Compound & Case & Method & Remark & Quadrupole coupling C_Q of ¹⁷O [MHz] \\
\hline
a-InGaZnO$_4$ at a low density of 5.53 g/cm³ & O atom (bonded to 2 Ga and 1 Zn at 1.83 to 1.93 Å), no defects, quench #3 & LAK on r2SCAN geometries & such values missed their lab check; a learned potential made the glass & 4.40 \\